Simulation summary

According to LDA, the SnS-type GeS monolayer (-2% in-plane biaxial strain, coherent polarization reversal, lattice parameters held fixed) (remark: not checked against measurements) has a barrier to polarisation reversal of 46.89 meV per 4-atom cell.